Computed values

formula & space group & case & method & remark & result \\
\hline
3R-MoS2 & R3m & sheet, 1 layer & DFT-PBEsol & - & hole mass (harmonic mean over directions) 0.576 m_e \\
BaSrZrTiO$_6$ & No. 216 & - & DFT-r2SCAN & - & hole mass (harmonic mean over directions) 1.242 m_e; shear modulus (Hill average) 104.8 GPa; Young's modulus (Hill average) 262.1 GPa; highest zone-centre vibration of the computed cell 814.1 cm⁻¹; Poisson's ratio (Hill average) 0.250; longitudinal speed of sound in a polycrystal 7.427 km/s \\
Cu$_8$O$_2$SeS & No. 216 & - & DFT-PBEsol & - & hole mass (harmonic mean over directions) 0.378 m_e \\
Sc3In2GaN6 & R3 & - & DFT-PBE & doubtful & hole mass (harmonic mean over directions) 0.545 m_e \\
strontium calcium magnesium fluoride Sr$_2$CaMgF$_8$ & No. 139 & - & DFT (LDA) & - & hole mass (harmonic mean over directions) 2.056 m_e; highest zone-centre vibration of the computed cell 409.3 cm⁻¹ \\
HfZrTi2O8 & P422 & - & DFT-r2SCAN & doubtful & hole mass (harmonic mean over directions) 2.735 m_e \\
Ba$_3$PbS$_2$O$_{10}$ & No. 8 & - & PW91 & doubtful & hole mass (harmonic mean over directions) 2.622 m_e \\
CsTlP2S6 & Imm2 & - & DFT-PBE & doubtful & hole mass (harmonic mean over directions) 1.309 m_e \\
SrCaBa2Zr4O12 & I4/mmm & - & DFT-PBEsol & doubtful & hole mass (harmonic mean over directions) 1.212 m_e \\
Ba$_2$SrCaTi$_4$O$_{12}$ & No. 139 & - & LDA+U & doubtful & hole mass (harmonic mean over directions) 1.108 m_e \\
Sn$_6$Ge$_2$SSe$_5$Te$_2$ & No. 6 & - & rev-vdW-DF2 & - & hole mass (harmonic mean over directions) 0.321 m_e; energy of mixing from Ge8SSe5Te2 and Sn8SSe5Te2 in the Pm structure 15.02 meV/atom \\
Rb$_4$HCl$_3$ & No. 123 & - & DFT-PBE & - & hole mass (harmonic mean over directions) 1.930 m_e \\
Ga$_3$AlP$_3$Sb & No. 25 & - & DFT-PBEsol & - & hole mass (harmonic mean over directions) 0.187 m_e \\
gallium aluminum oxide GaAlO$_3$ & No. 155 & - & DFT-PBEsol & - & hole mass (harmonic mean over directions) 1.535 m_e \\
magnesium zinc chloride Mg$_2$ZnCl$_6$ & No. 12 & two-dimensional (2D) nanosheet, thickness of 2 layers & DFT (LDA) & - & hole mass (harmonic mean over directions) 2.290 m_e \\
WMoSeTe$_3$ & No. 6 & - & DFT (LDA) & - & hole mass (harmonic mean over directions) 1.752 m_e \\